DFT results

With r2SCAN, we obtain for BiRuO4 (space group C2/c, no. 15) a rms displacement at 298 K (O, a) of 0.086 Å, a rms displacement at 298 K (O, b) of 0.088 Å and a rms displacement at 298 K (O, c) of 0.079 Å.

With HSE06, we obtain for the Sn 3d5/2 core level of ZrSn2 (space group Fddd, no. 70) a binding energy from the Fermi level of 482.16 eV.

Calculations on thallium fluoroberyllate (space group Pnma, no. 62) with r2SCAN yield an energy of formation of -2.64 eV/atom.

Calculations on K3BP2 (space group C2/c, no. 15) with r2SCAN+rVV10 (remark: without LO-TO splitting) yield a top optical phonon of 1140 cm-1.

Calculations on Ag3NbS4 (space group P-43m, no. 215) with r2SCAN+rVV10 and r2SCAN yield an electron Frohlich coupling of 0.322, an electron polaron binding of 13 meV, an electron polaron mass of 1.5 m_e, a hole Frohlich coupling of 0.251, a hole polaron binding of 10 meV and a hole polaron mass of 0.84 m_e.

With r2SCAN+U, we obtain for ScV(PO4)2 (space group C2/m, no. 12) (600 K) a frequency below which heat is carried (50%) of 96 cm-1 and a frequency below which heat is carried (90%) of 274 cm-1.

With r2SCAN, we obtain for Sm2Ta2O7Cl2 (space group C2/m, no. 12) an electron Frohlich coupling of 4.35, an electron polaron binding of 318 meV and a mean longitudinal polar phonon of 69 meV.

Calculations on holes in PtSnS4 (space group P2/m) with HSE06 + SOC yield a highest power factor over relaxation time (300 K) of 8.7 ×10¹⁰ W/(m K² s), a highest power factor over relaxation time (600 K) of 20 ×10¹⁰ W/(m K² s) and a highest power factor over relaxation time (900 K) of 35 ×10¹⁰ W/(m K² s).

With r2SCAN, we obtain for lithium hexafluorotantalate (space group R-3, no. 148) a highest phonon frequency of 704 cm-1, a mean phonon frequency of 298 cm-1, a Debye temperature of the mean phonon frequency of 572 K, a widest phonon gap of 144 cm-1, a zero point energy of 55.5 meV/atom and an isochoric specific heat at 298 K of 0.538 J/(g K).

Calculations on magnesium peroxide (space group Pa-3, no. 205) with r2SCAN yield a vibrational free energy (50 K) of 79 meV/atom, a vibrational free energy (100 K) of 79 meV/atom, a vibrational free energy (200 K) of 74 meV/atom, a vibrational free energy (298 K) of 63 meV/atom, a vibrational free energy (600 K) of -5 meV/atom and a vibrational free energy (1000 K) of -148 meV/atom.

With r2SCAN+U+rVV10, we obtain for K3Mn2Cl7 (space group I4/mmm) (remark: has imaginary modes) a most imaginary phonon frequency of -47 cm-1, a highest phonon frequency of 310 cm-1 and a highest longitudinal phonon frequency at gamma of 308 cm-1.

Calculations on electrons in Ag3PS4 (space group Pmn21) with HSE06 + SOC yield a Seebeck coefficient at 300 K (doping 1e+18 per cm³) of -317 μV/K, a Seebeck coefficient at 300 K (doping 1e+19 per cm³) of -138 μV/K and a Seebeck coefficient at 300 K (doping 1e+20 per cm³) of -38 μV/K.

With r2SCAN, we obtain for Mg3Ni20P6 (space group Fm-3m) a mean phonon frequency of 235 cm-1, a Debye temperature of the mean phonon frequency of 451 K, a widest phonon gap of 89 cm-1, a zero point energy of 43.7 meV/atom and an isochoric specific heat at 298 K of 0.447 J/(g K).

Calculations on K2PtSe2 (space group Immm) (at 300 K) with r2SCAN+rVV10 yield a lattice thermal conductivity of 3.2 W/(m K), an isotopically pure lattice thermal conductivity of 3.2 W/(m K), a lattice thermal conductivity in 100 nm grains of 2.2 W/(m K), a lattice thermal diffusivity of 2.1 mm²/s, an isochoric heat capacity of 1.51 MJ/(m³ K) and a heat capacity weighted anharmonic linewidth percent of frequency of 2.2.

With r2SCAN, we obtain for Pd21Ge8 (space group I41/a, no. 88) a vibrational free energy (50 K) of 25 meV/atom, a vibrational free energy (100 K) of 20 meV/atom, a vibrational free energy (200 K) of -3 meV/atom, a vibrational free energy (298 K) of -37 meV/atom, a vibrational free energy (600 K) of -186 meV/atom and a vibrational free energy (1000 K) of -443 meV/atom.

Calculations on Co2FeAl (space group Fm-3m) with PBEsol yield a plasma energy (carriers by spin, majority) of 5.2 eV, a states at Fermi level (carriers by spin, majority) of 0.21 per eV per atom, an electron phonon coupling lambda (carriers by spin, majority) of 0.15, a transport electron phonon coupling (carriers by spin, majority) of 0.16, a plasma energy (carriers by spin, minority) of 0.90 eV and a states at Fermi level (carriers by spin, minority) of 0.045 per eV per atom.

With r2SCAN, we obtain for LaP3O9·3H2O (space group P-6) a largest longitudinal e of 0.18 C/m², a largest longitudinal d of 3.3 pC/N, a largest shear d of 6.6 pC/N, a size of hydrostatic d of 0.0 pC/N, a largest longitudinal g of 55.1 mV m/N and a largest thickness coupling k2 of 0.9 %.

Calculations on Ca5V3O12(O2) (space group P63/m, no. 176) with r2SCAN yield a volume of 13.2 Å³/atom.

Calculations on shirokshinite (K0.5Na0.5MgSi2O5F) with r2SCAN yield a static permittivity of 6.2.

Calculations on Sb4Te3 (space group R-3m, no. 166) with r2SCAN + SOC (remark: The undoped crystal's own electrons and holes change the coefficient by 10 μV/K or more up to 10²⁰ per cm³ at 300 K, up to 10²⁰ at 600 K and up to 10²⁰ at 900 K, and the second set's often at heavier doping and lower temperature too. Those values hang on the overlap, and on giving electrons and holes the same relaxation time. r2SCAN can close a real gap. HSE06 gives these bands no gap) yield a undoped conductivity over relaxation time (a, 300 K) of 11 ×10¹⁸ per Ω m s, a undoped conductivity over relaxation time (a, 600 K) of 11 ×10¹⁸ per Ω m s and a undoped conductivity over relaxation time (a, 900 K) of 14 ×10¹⁸ per Ω m s.

With r2SCAN, we obtain for SrTaF7 (space group P21/m, no. 11) (300 K) a frequency below which heat is carried (50%) of 51 cm-1 and a frequency below which heat is carried (90%) of 375 cm-1.

With r2SCAN + SOC, we obtain for holes in SrAlB3O7 (space group Cmme, no. 67) a Seebeck coefficient at 300 K (doping 1e+18 per cm³) of 653 μV/K, a Seebeck coefficient at 300 K (doping 1e+19 per cm³) of 456 μV/K, a Seebeck coefficient at 300 K (doping 1e+20 per cm³) of 269 μV/K and a Seebeck coefficient at 300 K (doping 1e+21 per cm³) of 132 μV/K.

With r2SCAN+rVV10, we obtain for BiN2F5 (space group Immm) a mean phonon frequency (Bi) of 146 cm-1, a mean phonon frequency (N) of 486 cm-1 and a mean phonon frequency (F) of 275 cm-1.

Calculations on Ga2GeSe (space group I-42d, no. 122) (600 K) with r2SCAN yield a cubic forces at classical thermal displacements percent of harmonic of 26, a four phonon percent of heat carrying phonons scattering of 17 and a tunnelling percent of conductivity of 5.